Calculated properties

Fe5Ga3 in Fmm2 | DFT (r2SCAN) | calculated band gap 0.00 eV
Ho2RuIr3 in P63/mmc, (11-22) surface | DFT (r2SCAN) | work function 3.96 eV
Ba3InN in C2/m | DFT (r2SCAN) | density 4.95 g/cm³ | energy above competing phases -10 meV/atom | cohesive energy 3.26 eV/atom | states at Fermi level 0.43 per eV per atom
ZnBe2S3 in Fdd2 | DFT (r2SCAN) | formation energy -1.13 eV/atom